First-principles data

Bi2MgS6 (C2/m)
functional: PBEsol
average of the 5 shortest interatomic distances from the Bi site: 2.828 Å